{"compound": "low-density a-InGaZnO4 model with ρ = 4.75 g·cm⁻³", "system": "O atom (bonded to 1 In and 2 Ga; 3.17 Å from the defect) at interstitial H (charge +1; as a hydroxyl; nearest metals Ga at 2.5 Å, Ga at 2.7 Å, In at 2.8 Å, Ga at 3.3 Å and Ga at 3.9 Å)", "method": "LAK on r2SCAN geometries", "remark": "such values missed their lab check; a learned potential made the glass; includes a lasting rearrangement of the glass", "quadrupole coupling C_Q of ¹⁷O [MHz]": 5.27}